Task: estimate the harmonic transition-state theory on r2SCAN+rVV10//rev-vdW-DF2 result for the reaction HCOOH* → HCO* + OH* on Mo(110) precovered with 2.3 (Cp) per nm² (1.75 nm² cell) (remark: the same calculation in rev-vdW-DF2 missed its lab check on clean surfaces' barriers; any barrier to entering the layer is left out).
Answer: log10 of the reactive uptake coefficient at 300 °C, excluding site blocking by the layer 0.0

Q: What does HISS give for an O vacancy with added NH near the interface of SiO2 on Si(001) (model 2) (z = 0.8 Å into Si, with z = 0 at interface 1) (remark: one site in one model; not checked against measurements)?
A: The E_bind (>0 = bound) relative to free NH•, charge 0 before and after is 4.98 eV, the NH dissociation energy to the free NH radical, Fermi level at the valence-band edge of silicon is 4.98 eV, the binding energy (positive if bound) relative to a free NH radical, Fermi level at mid-gap of Si is 4.98 eV and the Eb (>0 bound, free NH radical reference) with EF at the CBM of Si is 4.98 eV.

Q: What does DD-PBE0 give for F on O's site in amorphous In-Ga-Zn oxide (In:Ga:Zn = 5:1:3) (mean over sites) (remark: a learned potential made the glass; not checked against measurements; the sites that gave a value needn't be typical; some of the neutral vacancies are shallow in r2SCAN, and may ionise in a larger cell)?
A: The Fermi level, counted upwards from the conduction band minimum, at which the ion takes two electrons and parts into a neutral O vacancy and a distant ion (charge +1) is 0.60 eV.

Q: What does r²SCAN give for the In_{Sn}–Nb_{Sn} complex in rutile SnO₂ (P4₂/mnm, no. 136) (global-minimum configuration found for each charge state) (remark: not checked against measurements)?
A: The minimum principal component of the elastic dipole tensor for q = 0 (positive = expansive) is 1.9 eV, the second-largest principal component of the elastic dipole tensor for charge state 0 (positive if the defect expands the lattice) is 1.9 eV and the elastic dipole tensor, max. principal value (q = 0, > 0 for expansion) is 3.5 eV.

Task: estimate the r2SCAN+rVV10 result for the reaction Hf* + 4 F* + 3 SiH4(g) → HfH3F(g) + 3 SiH3F(g) at the added Hf atom (originally bonded to 6 F) on (100) surface of HfF₄ with one extra HfF₄ unit (lateral cell area of 1.52 nm²) (remark: this method missed its lab check on which materials etch).
Answer: overall reaction energy, normalized per atom removed 5.64 eV

Q: What does PBEsol on r2SCAN+rVV10 geometries give for Si_Hf at the 180° domain wall on (010) in polar orthorhombic HfO₂ (space group Pca2_1) (with the tetragonal pattern reversed and the polar layers in register, which is locally Pbca, at -2% biaxial strain across the polar axis, charge 0, defect at (0, 0, 0) of the non-polar parent's cell, one defect per 52 Å² of wall) (remark: not checked against measurements)?
A: The defect–domain-wall binding energy (positive = attractive) is 0.015 eV and the energy difference between the two domains (absolute value) is 0.000 eV.

Q: What does TASK on r2SCAN+rVV10 geometries give for 2H-WS₂ (P63/mmc) doped on the S site to I/(I + S) = 6.25% (2.3×10²¹ cm⁻³) (bulk layered structure, periodically repeated neutral impurities, r2SCAN+rVV10 lattice of the pure host, spin-orbit coupling not included) (remark: not checked against measurements; one dopant per cell can't show mixed charge states)?
A: The number of free electrons per dopant atom is 1.

Task: estimate the r²SCAN result for the recoil ejection of Zn from the surface of wz-ZnO(101̄0) (bare, then O exchanged for 2 Cl, 1.5/nm²) (Zn kicked along the outward surface normal, bonded by 2 Zn-O and 2 Zn-Cl bonds, 2.85 Å beneath the topmost atom, 1.34 nm² supercell, T = 0 K).
Answer: ⟨d(Zn-O)⟩ to the surface before the kick 1.94 Å, ⟨d(Zn-Cl)⟩ to the surface before the kick 2.31 Å, Bader effective charge of the struck zinc atom before momentum transfer 1.21 e, average net atomic charge (Bader) per Cl atom bonded to it before the recoil is applied -0.61 e and average net atomic charge (Bader) per O atom bonded to it before the recoil is applied -1.27 e

Task: estimate the HSE06 on r2SCAN geometries result for a Zn atom (bonded to 4 O; 3.45 Å from the defect) at an O vacancy (charge +2; the missing O was bonded to 2 Ga and 1 Zn; nearest metals Ga at 2.7 Å, Ga at 3.2 Å, Ga at 3.3 Å, Zn at 3.4 Å and Ga at 3.5 Å) in amorphous Ga-Zn oxide (Ga:Zn = 1:1) (remark: such values missed their lab check; a learned potential made the glass; includes a lasting rearrangement of the glass).
Answer: ⁶⁷Zn NMR quadrupolar coupling parameter C_Q 14.2 MHz

Task: estimate the r2SCAN+rVV10//rev-vdW-DF2 result for the reaction HCHO* → HCO* + H* on Ir(111) precovered with 3.1 acac per nm² (1.61 nm² cell, acac: acetylacetonate) (remark: the same calculation in rev-vdW-DF2 missed its lab check on clean surfaces' barriers; the layer rearranges into a lower form than its reference; the layer has a lower arrangement that the search missed; the layer rearranges into a higher form than its reference, and a lower one may exist; the search may have missed a lower arrangement of the layer; the saddle is mainly another motion than the bond's breaking).
Answer: activation energy of the reverse reaction from the separately adsorbed products 0.57 eV

Q: What does rev-vdW-DF2 give for Mo(C₆H₆)/MoSi₂(110) (tetragonal phase, Mo/Si-terminated)?
A: The net Bader charge of the adsorbate is 0.19 e, the change in work function due to adsorption of one adsorbate per 1.25 nm² is -0.57 eV and the highest harmonic vibrational frequency of the adsorbate is 3119 cm⁻¹.

Q: What does ωB97M-V/C-PCM//B3LYP-D4 give for aqueous H₂O₂/HCl oxidation of the corner Si(OH)-Si bond on an H-terminated Si10 cage representing Si(111) (3 additional explicit water molecules, 1 M preassociated etchant, stepwise oxidation) (remark: this method missed its lab check; the change with temperature is unreliable)?
A: The log10 of the Eyring rate constant per bond (s⁻¹) at 80 °C and 1 M preassociated etchant is -6.6.